First-principles data

At the r2SCAN level, S bound to the Si vacancy in hexagonal TaSi2 (P6222) (remark: not checked against measurements) shows a log10 of the vacancy concentration per host atom required to trap 50% of the S at 100 °C of -83.6, a log10 of the vacancy concentration per host atom required to trap 50% of the S at 400 °C of -46.3 and a log10 of the vacancy concentration per host atom required to trap 50% of the S at 800 °C of -29.1. At the r2SCAN level, S bound to the Si vacancy in hexagonal Ti5Si3 (P63/mcm) (remark: not checked against measurements) shows a log10 of the vacancy concentration per host atom required to trap 50% of the S at 100 °C of -25.6, a log10 of the vacancy concentration per host atom required to trap 50% of the S at 400 °C of -14.8 and a log10 of the vacancy concentration per host atom required to trap 50% of the S at 800 °C of -9.7. According to r2SCAN, S trapped at a vacancy of Si in TiSi2 (Cmcm) (the lowest of the inequivalent Si sites) (remark: not checked against measurements; includes the vacancy's move to another kind of site) has a log10 of the vacancy concentration per host atom required to trap 50% of the S at 100 °C of -64.2, a log10 of the vacancy concentration per host atom required to trap 50% of the S at 400 °C of -35.8 and a log10 of the vacancy concentration per host atom required to trap 50% of the S at 800 °C of -22.6.